First-principles data

We ran PBEsol on Mn2CoSi (F-43m) (remark: doubtful: the cell is unstable against strain in DFT) and found that its bulk modulus B0 is 246 GPa. When ZrTeFI (R3m, #160) is calculated with rVV10, the bulk modulus B0 is 38 GPa. We ran MACE-MPA-0 (machine-learned potential) on CoCu2Al4 (C2/m, #12) and found that its bulk modulus B0 is 116 GPa. We ran MACE-MPA-0 (machine-learned potential) on SrNi2Ga2 (Fddd) and found that its bulk modulus B0 is 59 GPa. When TiNbGa2As2 (P4mm) is calculated with PET-OMAD-S (machine-learned potential), the bulk modulus B0 is 120 GPa. When NiAs-type SnAu is calculated with PET-OMat-S (machine-learned potential), the bulk modulus B0 is 67 GPa. When ordered Rb0.5Na0.5BaP (P-4m2, #115) is calculated with AM05, the bulk modulus B0 is 26 GPa. We ran PET-OMat-S (machine-learned potential) on PbHg3Te4 (Amm2, #38) and found that its bulk modulus B0 is 29 GPa. When ScCu3P2 (P-3m1) (on the lattice of YCu3P2) is calculated with PBEsol, the bulk modulus B0 is 97 GPa. We ran r2SCAN on Mg2GdCu (I4/mmm, #139) and found that its bulk modulus B0 is 50 GPa. We ran r2SCAN on PtNi (P213, #198) (remark: doubtful: the cell is unstable against strain in DFT) and found that its bulk modulus B0 is 201 GPa. When TaAu (P4/mmm, #123) is calculated with HSE06, the bulk modulus B0 is 210 GPa. When Ag2FeCuP2O8 (P-4, #81) (lattice fixed to that of Ag2FeCuAs2O8) is calculated with PBEsol, the bulk modulus B0 is 46 GPa. We ran r2SCAN on NaBiTi2O6 (P4mm) and found that its bulk modulus B0 is 73 GPa. We ran PBEsol on MnPd2Li (Fm-3m) and found that its bulk modulus B0 is 123 GPa. We ran MACE-MPA-0 (machine-learned potential) on Sc2ZrCo3 (P4/mmm, #123) and found that its bulk modulus B0 is 120 GPa.